First-principles data

## ordered Mg$_{0.875}$Zn$_{0.125}$VO$_{2}$ [P-1]
HSE06 hybrid DFT results
maximum local magnetic moment: 2.18 μ_B
μ_0M_s: 0.00 T
energetic preference for ferromagnetism over the lowest-lying alternative ordering: -263.4 meV per magnetic atom

## WSi$_{31}$ [Cm]
r2SCAN meta-GGA results
remark: the magnetic order is undecided
maximum local magnetic moment: 1.02 μ_B
μ_0M_s: 0.04 T
energetic preference for ferromagnetism over the lowest-lying alternative ordering: -3 meV per magnetic atom